GGA-PBEsol predicts that a (100)-oriented In2Rh2Zn surface (P4/mbm) (6.5-Å-thick slab) has a vacuum work function of 4.34 eV.
PBEsol+DMFT predicts that Ga substituting for Cr in L12 CrPt3 (Pm-3m) (1 in 8) has a largest persistent d-electron local moment in the paramagnet of 3.564 μB and a maximum equal-time d-shell moment of 3.797 μB.
HISS predicts that the (110) surface of ScAu2Zn (Fm-3m) (6.9 Å film) has a near-Fermi-level density of states (DOS, window half-width ≈ 0.2 eV) of 0.351 states/eV per atom.
r²SCAN gives a neutral Te-on-Se antisite (site 2 of 5) in Cd8Se5Te3 (Pm) (32-atom cell, from the pure elements) a defect formation enthalpy ΔHf of 0.41 eV.